{"compound": "amorphous InGaZnO_x (In/Ga/Zn molar ratio 4/1/1)", "system": "O atom (bonded to 3 In and 1 Zn; 2.82 Å from the defect) at an O vacancy (charge 0; the missing O was bonded to 2 In, 1 Ga and 1 Zn; nearest metals Ga at 1.3 Å, In at 2.0 Å, In at 2.4 Å, Zn at 2.5 Å and In at 3.5 Å)", "method": "DFT-r2SCAN", "remark": "such values missed their lab check; a learned potential made the glass", "quadrupole coupling C_Q of ¹⁷O [MHz]": -3.99, "field-gradient asymmetry η": 0.79}
{"compound": "bromellite (BeO)", "system": "Ta-on-Be substitution (Ta_Be)", "method": "r2SCAN with HSE06 band edges", "highest stable charge [e]": 3}
{"compound": "Rh2Si-terminated MnP-type RhSi(101) / 4 atomic planes of hcp Ru(0001) / Rh2Si-terminated MnP-type RhSi(101) junction", "system": "listed from the bottom up, matched at 3:12:3 surface cells, strained by up to 2.8%, close-packed rows parallel, the two leads twinned", "method": "LAK + Landauer transport", "remark": "the same calculation in r2SCAN missed its lab check on sharp joins of pure metals; an idealized interface; may not be converged; sensitive to the cell, as the crystal has few channels", "specific resistance [fΩ m²]": 11.7, "mean electron reflection probability [%]": 68.8, "Landauer conductance per area [×10¹⁵ S/m²]": 0.05890}
{"compound": "the gas-phase dissociative ionization e⁻ + Al(CF3) → Al⁺ + CF3 + 2 e⁻", "method": "B2GP-PLYP-D3(BJ)//ωB97X-D3(BJ)", "remark": "not checked against measurements", "thermochemical threshold energy at 0 K [eV]": 8.88}
{"compound": "GaMe3 adsorbed on fluorinated α-Al2O3(0001), with 15.3 bridging F per nm²", "system": "molecular adsorption, coverage 0.73 nm⁻²", "method": "RPA@PBEsol//r2SCAN+rVV10", "remark": "not checked against measurements", "adsorption energy (negative if bound) [eV]": -0.24}
{"compound": "step in which adsorbed CH2CO and adsorbed O react to give adsorbed CHCO and adsorbed OH on Rh(111)", "method": "r2SCAN+rVV10//rev-vdW-DF2", "remark": "not checked against measurements; the slab's lower magnetic state isn't used", "reaction energy (each species adsorbed separately) [eV]": 0.15}
{"compound": "SiH3(NiPr2)(ads) on clean Co(0001)", "system": "molecular adsorption, coverage 1.19 nm⁻²", "method": "vdW-DF2", "remark": "the same calculation in r2SCAN+rVV10 missed its lab check; at best metastable, as a reacted form is lower in r2SCAN+rVV10", "adsorption energy (negative if bound) [eV]": -0.55}
{"compound": "CH2CH(ads) → CH2C(ads) + H(ads) on Si-terminated NiSi2(111)", "method": "RPBE//rev-vdW-DF2", "remark": "not checked against measurements", "reaction energy (each species adsorbed separately) [eV]": 0.73}
{"compound": "bilayer of WSSe (S-W-Se from the bottom) in AbA BcB stacking", "system": "stacking order: bottom → top, anions: uppercase", "method": "HSE06 on r2SCAN+rVV10 geometries", "remark": "not checked against measurements", "calculated band gap [eV]": 1.45}
{"compound": "the reaction Ru(acac)2(CO)2* → Ru(acac)(CO)2* + acac* on Ru(0001) precovered with 1.3 acac per nm²", "system": "1.59 nm² cell, acac: acetylacetonate", "method": "harmonic transition-state theory on RPBE//rev-vdW-DF2", "remark": "the barrier may be too high, as the path starts above the reactants' lowest state; any barrier to entering the layer is left out; the saddle is mainly another motion than the bond's breaking; may be too fast, as any rise to the separated fragments isn't counted", "log10 of the reaction probability per collision from the gas (300 °C, if the layer doesn't block it)": -22.2}
{"compound": "wz-ZnO with a cation-site Cd concentration of 41.7%", "system": "zero pressure, one Zn28Cd20O48 SQS, single-domain state", "method": "DFT-HSE06", "remark": "not checked against measurements", "piezoelectric constant e33 [C/m²]": 1.27, "piezoelectric constant e31 [C/m²]": -0.56, "piezoelectric constant e15 [C/m²]": -0.45, "piezoelectric constant e31,f of a clamped film [C/m²]": -1.29}
{"compound": "SiHBr* → SiH* + Br* on Mo(321)", "method": "RPBE//rev-vdW-DF2", "remark": "no saddle, as the path falls straight to the products", "energy of the proposed path's top above the adsorbed reactant [eV]": 0.10}
{"compound": "cubic In2O3", "system": "Na-on-In substitution (Na_In), charge -1, spin 1/2, on the In site with 6 O at a mean 2.18 Å, about C1 symmetry, nucleus: In with 6 O at 2.15 to 2.22 Å, 4.54 Å from the atom with the most spin", "method": "DFT-HSE06", "remark": "this charge is never the stable one; the isotropic part lacks core polarization", "isotropic ¹¹⁵In hyperfine coupling a [MHz]": -29.9, "axial ¹¹⁵In hyperfine coupling b (A∥ = a + 2b) [MHz]": 1.18}
{"compound": "Si3N4", "system": "recoiling N atom, β-Si3N4 structure, on a threefold axis, bonded to 3 Si, 182-atom cell at 0 K, kicked along [-0.81 1 -0.19 -0.42], 18° from pointing at a bonded neighbour, on a line that passes 0.6 Å from the Si atom 1.6 Å ahead, one trajectory after a recoil of 32.6 eV", "method": "HSE06 on r2SCAN geometries", "remark": "not checked against measurements", "energy stored in the relaxed damage [eV]": 9.49}
{"compound": "a single Hf adatom on Ta(110)", "method": "RPBE", "remark": "the same calculation in r2SCAN+rVV10 missed its lab check on metal adatoms", "adsorption energy from the free atom (negative if bound) [eV]": -5.363}
{"compound": "α-quartz SiO2", "space_group": "P3221", "system": "Ga on Si's site, net spin 2 μB at charge +1 and 1 μB at charge 0, in a metastable form at charge 0", "method": "DFT-r2SCAN", "remark": "one charge would lose its carrier to a band; this method missed its lab check", "transition level above valence band (+1/0) [eV]": -0.18, "transition level below conduction band (+1/0) [eV]": 6.79}
{"compound": "the gas-phase dissociative ionization e⁻ + Se(vinyl)Cl → Se(vinyl)⁺ (rearranged) + Cl + 2 e⁻", "method": "ωB97M-V//ωB97X-D3(BJ)", "remark": "not checked against measurements; a ground state's spin is unsure", "thermochemical threshold energy at 0 K [eV]": 11.08}
{"compound": "cubic Y2O3", "system": "In-on-Y substitution (In_Y), site 8a, first shell 6 × O at 2.28 Å on average, μi = μi(elemental)", "method": "rev-vdW-DF2 with HSE06 band edges", "remark": "not checked against measurements", "formation energy with Fermi level in mid gap [eV]": 5.42, "most stable charge with Fermi level in mid gap [e]": 0.00}
{"compound": "unsupported (-101) nanosheet comprising 8 cationic layers of m-Hf0.5Zr0.5O2 (P21/c)", "system": "alternating Hf/Zr layers, coverage of 1 NH3 per 35 Å² surface cell on each side", "method": "one-shot HSE06 on r2SCAN+rVV10 orbitals and geometries", "remark": "not checked against measurements; sensitive to the arrangement of H; the k-mesh can miss a band edge", "electron affinity (from the bulk band edge, mean of both faces) [eV]": -0.23}
{"compound": "single Na atom inserted into an amorphous SiCN:H network with 21 at.% H", "system": "Fermi level in the centre of the gap", "method": "DD-PBE0 on r2SCAN geometries", "remark": "not checked against measurements; the glass is a bond-switching model; the cell was lower at charge 0, which isn't counted; the guest binds to a flaw of the glass in some cells", "most stable charge state [e]": 1}
{"compound": "InGaZnO4", "space_group": "P2/m, no. 10", "system": "Li–Al defect pair (Li_Zn–Al_Ga), host with row-type Ga–Zn order, defect in charge state q = -1", "method": "DFT-r2SCAN", "remark": "such values missed their lab check", "initial-state O 1s binding-energy shift from the perfect crystal (one atom 3.3 Å from the defect's centre, the lower in value of 2 sorts there) [eV]": -0.79, "initial-state O 1s binding-energy shift from the perfect crystal (one atom 3.3 Å from the defect's centre, the higher in value of 2 sorts there) [eV]": -0.57}
{"compound": "t-HfO2", "system": "Sc-on-Hf substitution (Sc_Hf)", "method": "DFT-HSE06", "remark": "less sure for a partly filled d or f shell; the host's gap may be too narrow; not checked against measurements", "transition level above valence band (+1/-1) [eV]": 1.46, "transition level below conduction band (+1/-1) [eV]": 4.85}
{"compound": "amorphous In-Zn-O with In:Zn = 1:2", "system": "H atom (neighbours Zn at 1.66 Å (which has 3 O), In at 2.18 Å (5 O); nearest O at 2.35 and 2.47 Å) with the most spin in its sphere at interstitial H (charge 0; as H on metal; nearest metals Zn at 1.7 Å, In at 2.2 Å, Zn at 2.3 Å, Zn at 2.7 Å and In at 3.2 Å)", "method": "DFT-r2SCAN", "remark": "a learned potential made the glass; the structure isn't a minimum in HSE06; this form is never the stable one in HSE06", "isotropic ¹H hyperfine coupling [MHz]": 765, "principal ¹H hyperfine value (smallest in size) [MHz]": 764, "principal ¹H hyperfine value (middle in size) [MHz]": 765, "principal ¹H hyperfine value (largest in size) [MHz]": 767}
{"compound": "clean CoSi2(111) surface with Si–Co–Si trilayer termination", "system": "O atom (bonded to C, and to Si of the surface) of intact adsorbed acetone, at a coverage of 0.91/nm²", "method": "r2SCAN+rVV10", "remark": "a bond of the surface opens", "bond length O-C [Å]": 1.46, "bond length O-Si (to the surface) [Å]": 1.67, "height above the adsorbate-free surface's top heavy atom [Å]": 1.8}